Zr2Pt2S2Te3Se3 in Cm
functional: r²SCAN
remark: doubtful: it includes the strain energy of another functional's geometry
ZrPtSSe₃–ZrPtSTe₃ mixing energy (Pm endmembers as reference): 24.23 meV per atom

Pt1 S1 Se2 Te1 Zr1 in Cm
functional: r²SCAN
remark: doubtful: it includes the strain energy of another functional's geometry
ZrPtSSe₃–ZrPtSTe₃ mixing energy (Pm endmembers as reference): 22.37 meV per atom